CsSnI₂Br perovskite [P4/mmm] / optB86b-vdW (remark: doubtful: it includes the strain energy of another functional's geometry) / energy relative to the Pmmm structure: -17.58 meV/atom